First-principles data

HSE06 predicts that interstitial Si near the interface of Si4O5N2 on Si(001) (4.4 Å into the amorphous Si4O5N2 from interface 1, bonded to 1 N + 1 O at charge +2, bonded to 1 H + 1 N + 1 O + 1 Si at charge 0) (remark: one site in one model; one charge is only metastable; the defect moves or rebonds away from this site; this method missed its lab check) has a trap energy ET − EV for the +1/0 transition, with respect to the a-Si4O5N2 valence band of 0.63 eV and a CTL (+1/0) depth below the a-Si4O5N2 CBM of 5.38 eV.